Computed values

With r2SCAN on HSE06 geometries, we obtain for Wᵢ in alpha-Al₂O₃ (charge +1, spin 1/2, about Ci symmetry, nucleus: Al with 6 O at 1.83 to 2.01 Å, 2.86 Å from the atom with the most spin, mean of 2 alike) (remark: the isotropic part lacks core polarization) an isotropic hyperfine parameter a for ²⁷Al of 8.17 MHz and a ²⁷Al anisotropic hyperfine constant b (A∥ = a + 2b) of 0.49 MHz.

With r2SCAN on HSE06 geometries, we obtain for B on Al's site next to a vacancy of Al in wurtzite AlN (P63mc) (charge -2, spin 1/2, about C1 symmetry, nucleus: Al with 4 N at 1.88 to 1.90 Å, 4.65 Å from the atom with the most spin) (remark: the isotropic part lacks core polarization) an isotropic hyperfine parameter a for ²⁷Al of 4.72 MHz and a ²⁷Al anisotropic hyperfine constant b (A∥ = a + 2b) of 0.83 MHz.